DFT results

We ran GFN1-xTB (tight binding) on Pt5Se3S (P1) (remark: doubtful: it includes the strain energy of another functional's geometry) and found that its energy relative to the composition-weighted average of Pt5Se4 and Pt5S4 in their P21/c forms is -0.546 meV atom⁻¹.